Computed values

Crystal  Symmetry  System  Functional  Result
RbGeON  Ima2  -  HSE06 hybrid DFT  V/N 16.0 Å³/atom
strontium thioindate (SrIn2S4)  #66  cadmium-for-indium substitution (Cd(In))  the study of a defect (r2SCAN+rVV10, against HSE06's band edges, with one trapped carrier's self-interaction removed)  ΔE_f of the defect at midgap under optimal growth conditions for its formation 0.82 eV
(001)-oriented TiV2O7 surface  #15  -  r2SCAN meta-GGA  surface energy 0.35 J/m^2
Ni6HgIn  P-6m2  -  r2SCAN+rVV10  maximum local magnetic moment 0.47 μB; spontaneous magnetization 0.28 T; unsigned degree of spin polarisation at E_F 68 %; magnetic energy difference ΔE = E_other − E_FM (lowest-energy other order) 4 meV per magnetic atom